DFT results

Hf3CP (Cmcm) / PBEsol / computed band gap Eg 0.00 eV